{"compound": "SnGe7Si4", "space_group": "P3m1", "system": "P substituting for Si (site 4 of 4), 1 in 12", "method": "PBEsol", "a-axis length [Å]": 4.019, "c [Å]": 19.60, "mean dopant–neighbour distance over the 4 closest atoms [Å]": 2.434, "volumetric strain based on volume per atom [%]": 0.288}
{"compound": "MgGeO3", "space_group": "Cm", "method": "PBEsol", "a-axis length [Å]": 12.45, "lattice parameter b [Å]": 2.977, "c [Å]": 6.018, "∠(a, c) of the conventional cell [deg]": 104.0}
{"compound": "WSeS", "space_group": "P-6m2", "system": "V substituting for W (next to 3 S and 3 Se), 8.33% V", "method": "PBE+D3(BJ)", "a-axis length [Å]": 3.217, "c [Å]": 24.75, "mean dopant–neighbour distance over the 6 closest atoms [Å]": 2.416, "volumetric strain based on volume per atom [%]": -0.634}
{"compound": "wurtzite H4NF", "system": "O at the F position (O_F), 25% O-doped", "method": "LDA", "a-axis length [Å]": 4.295, "c [Å]": 7.036, "mean dopant–neighbour distance over the 4 closest atoms [Å]": 1.512, "volumetric strain based on volume per atom [%]": -2.159}